Calculations on a neutral Ga vacancy (site 1 of 3) in Ba2MgZn3Ga4 (space group P-4m2) (30-atom cell) with DFT (PBEsol) yield a DOS near E<sub>F</sub> (about ±0.4 eV) of 0.526 states/eV per atom.
Calculations on half-Heusler CaAuBi with r²SCAN+SOC yield a calculated electronic band gap of 0.00 eV.
Calculations on fluorine at the oxygen position in cubic MoO<sub>2</sub> (space group Fm-3m) (on 1 of 32 sublattice sites) with vdW-DF2 yield a net spin magnetic moment per cell of 31 μB and a largest local spin magnetic moment μ<sub>spin</sub> of 1.639 μB.
With DFT (r2SCAN), we obtain for tetragonal SrCa<sub>2</sub>Ga<sub>2</sub> (space group P4/mbm) a length of lattice vector a of 8.233 Å and a lattice constant c of 4.455 Å.
Calculations on Ge substituting for In (site 2 of 4) in HgIn4P4S (space group R3m) (1 in 16) with DFT (r2SCAN) yield a length of lattice vector a of 4.172 Å, a lattice constant c of 51.10 Å, a mean dopant–neighbour distance over the 4 closest atoms of 2.428 Å and a volumetric strain based on volume per atom of -0.557 %.
With DFT (PBEsol), we obtain for Co$_{2}$ErSi$_{2}$ (100) (space group I4/mmm, no. 139) (3.8 Å film) a work function Φ of 4.20 eV.
Calculations on the tetragonal Co<sub>2</sub>Ge (001) surface (space group P4/nmm) (17.5 Å thick) with r²SCAN+rVV10 yield a work function Φ of 4.62 eV.
Calculations on the rhombohedral ordered Zr<sub>0.5</sub>Ti<sub>0.5</sub>NiGe (11-20) surface (space group R3m) (8.1 Å thick) with hybrid DFT (HSE06) yield an electron affinity of 3.63 eV.
Calculations on CaIrPtSi2 (space group Cmme) with hybrid DFT (HSE06) yield a DOS near E<sub>F</sub> (about ±0.4 eV) of 0.292 states/eV per atom.
With DFT (PBEsol), we obtain for a thin (101)-oriented layer of Mg<sub>5</sub>Zr<sub>4</sub> (~8 Å thick ({103} of the parent tetragonal lattice), outermost Mg replaced by Cd) an average nearest-neighbour interatomic distance of 2.914 Å, a separation of the outermost nuclei along the surface normal of 5.417 Å and a separation between a replacement atom and the closest atom in the rest of the thin film of 2.929 Å.
Calculations on tetragonal ordered CdS<sub>0.4</sub>Se<sub>0.6</sub> (space group I-4m2) with Stillinger-Weber (force field) yield a mean atomic volume of 26.5 Å³ per atom.
With DFT (r2SCAN), we obtain for the (010) surface of NiCu5Al6 (space group Cmmm) (6.2 Å film) a work function Φ of 4.71 eV.
With DFT (r2SCAN), we obtain for the tetragonal MnFe<sub>3</sub> (100) surface (space group I4/mmm) (6.9 Å thick) (remark: doubtful) a work function Φ of 4.50 eV.
Calculations on Y3PSb2 (space group Fmmm) with WC yield a DOS near E<sub>F</sub> (about ±0.4 eV) of 0.139 states/eV per atom.
With DFT (r2SCAN), we obtain for neutral interstitial carbon in tetragonal AgIn<sub>4</sub> (space group I4/mmm) (25-atom host supercell) a largest displacement of a host atom of 0.197 Å.
Calculations on tetragonal NdCoSb<sub>2</sub> (space group P4/nmm) with DFT (PBEsol) (remark: doubtful: the cells may be in different spin or electronic states, so their differences needn't come from the stated change) yield a total magnetic moment per atom of 1.02 Bohr magnetons per atom.